## ordered GeS0.5Te0.25Se0.25 (#6)
optB86b-vdW results
remark: doubtful: the cell and its end members may not have kept one structure
E_mix (ref. Ge2SSe and Ge2STe, both P21/m): 10.20 meV/atom